DFT (r2SCAN) gives CaIn2Sb (space group P4/mmm) (at 1.5 GPa) an electronic DOS in a window of about ±0.2 eV centered on the Fermi energy of 0.396 states/eV per atom and an average electron speed at the Fermi level of 8.171 10⁵ m/s.

DFT (PBEsol) predicts that Rh2NiCuAl6 (space group Amm2) (remark: doubtful) has an electronic DOS in a window of about ±0.2 eV centered on the Fermi energy of 0.320 states/eV per atom.

hybrid DFT (HSE06) gives Rh4AgCu (space group Amm2) an electronic DOS in a window of about ±0.2 eV centered on the Fermi energy of 0.862 states/eV per atom.

MS-B86bl gives Ti2MnIn (space group P4/mmm) (at p = 8 GPa) an electronic DOS in a window of about ±0.2 eV centered on the Fermi energy of 0.376 states/eV per atom and an average electron speed at the Fermi level of 2.694 10⁵ m/s.